| Formula | Space group | System | Theory | Formation enthalpy [eV] |
|---|---|---|---|---|
| Ag3In5Sn | Cm, monoclinic | neutral vacant In site (site 2 of 5), 27-atom cell, from the pure elements | r²SCAN | 0.41 |
| Ta4MoS3Se7 | R3m, rhombohedral | neutral vacant Se site (site 6 of 7), 45-atom cell, from the pure elements | r2SCAN+D3(BJ) | 2.81 |